DFT results

| Formula | Symmetry | Functional | Result |
|---|---|---|---|
| Rb(O2)4 | C2/m | hybrid DFT (HSE06) | maximum absolute local magnetic moment on O (atomic-sphere integration) 0.54 μ_B |
| CuC10N2H6I4Br2 | P-1 | hybrid DFT (HSE06) | maximum absolute local magnetic moment on Cu (atomic-sphere integration) 0.61 μ_B |